With HSE, we obtain for the complex formed by substitutional selenium and a nickel interstitial in diamond cubic Si (charge +1, spin 1/2, about Cs symmetry, nucleus: Se with 1 Ni at 2.43 Å and 4 Si at 2.46 to 2.68 Å, part of the defect, 2.49 Å from the atom with the most spin) (remark: probably depends on the cell's size; the isotropic part lacks core polarization; in a test radical the isotropic part was over 25% off the all-electron value) a smallest-magnitude principal value of the ⁷⁷Se hyperfine tensor of 1847 MHz, a ⁷⁷Se A-tensor principal component (middle by magnitude) of 1863 MHz and a largest-magnitude principal value of the ⁷⁷Se hyperfine tensor of 1871 MHz.